First-principles data

Formula; Method; Reactant P-N distance to the leaving group [angstrom]; Summed Wiberg-Mayer bond order to the departing ligand; Relaxed force constant of the breaking bond [N/m]; Bader charge of the leaving ligand in the reactant [e]; Electronic dissociation energy to unrelaxed fragments [kJ/mol]
gas-phase reaction P(NMe2)3 → P(NMe2)2 + NMe2; PBE0-D3(BJ); 1.734; 0.83; 336; -0.68; 320